{"formula": "TaW4Co4", "sg": "I4/mmm", "case": "lattice fixed to that of TaW4Mo4", "xc": "GGA-PBEsol", "K0 [GPa]": 121}
{"formula": "MoZn", "sg": "I4/mmm", "case": "-2% biaxial strain parallel to (100)", "xc": "PET-OMAD-S (machine-learned potential)", "energy difference ΔE with respect to the unstrained lattice [meV per atom]": 12.18, "mean in-plane normal stress in the tension-positive convention [GPa]": -6.978}